formula, space group, functional, E_f [eV/atom]
MgCoB, P4/nmm, GGA-PBEsol, -0.25